Calculated properties

Crystal; Space group; System; Method; Remark; Surface formation energy [J/m2]
ordered Cd0.5Zn0.5Se(11-20) surface; P3m1, no. 156; 6.2 Å thick; DFT-PBE; doubtful: it includes the strain energy of another functional's geometry; 0.23
ScTaMnCo(110) surface; P4mm, no. 99; 4.3 Å thick; SevenNet-0 (machine-learned potential); -; 1.64
TaW2N3(11-20) surface; P-6m2, no. 187; 7.3 Å thick; PET-OMat-S (machine-learned potential); -; 1.91
ordered Sc0.5Ga0.5N(11-20) surface; P3m1, no. 156; 5.0 Å thick; PW91; doubtful: it includes the strain energy of another functional's geometry; 1.61
ordered PdGe0.5Si0.5(100) surface; Pmn2_1, no. 31; 6.9 Å thick; DFT-PBEsol; -; 1.45
NbRu2Al(110) surface; Fm-3m, no. 225; 6.6 Å thick; SevenNet-l3i5 (machine-learned potential); -; 2.28
ordered PtGe0.5Si0.5(100) surface; Pmma, no. 51; 4.9 Å thick; DFT-r2SCAN; doubtful: it includes the strain energy of another functional's geometry; 0.63
ZnSnN2(11-20) surface; P-6m2, no. 187; 7.3 Å thick; DFT-PBE; doubtful: it includes the strain energy of another functional's geometry; 0.84
D0a NbNi3(100) surface; -; 6.3 Å thick; DFT (LDA); doubtful: it includes the strain energy of another functional's geometry; 2.59
NiCu2; Immm; (100) surface, 5.0 Å film; DFT-r2SCAN; doubtful: it includes the strain energy of another functional's geometry; 2.11
RbPb2AsBr2(11-20) surface; P-6m2, no. 187; 6.4 Å thick; MACE-MPA-0 (machine-learned potential); -; 0.28
B2NP(11-20) surface; R3m, no. 160; 8.7 Å thick; DFT-PBE; doubtful: it includes the strain energy of another functional's geometry; 0.35
2H-CuGaO2(10-10) surface; P6_3/mmc, no. 194; 12.7 Å thick; r2SCAN+D3(BJ)-ATM; -; 1.06
TaPbSe2(11-20) surface; P-6m2, no. 187; 7.0 Å thick; DFT-PBE; -; 0.78
NbP(110) surface; I4_1md, no. 109; 8.2 Å thick; DFT-PBE; doubtful: it includes the strain energy of another functional's geometry; 2.21
WGeSi(110) surface; I4mm, no. 107; 7.0 Å thick; optB86b-vdW; doubtful: it includes the strain energy of another functional's geometry; 2.23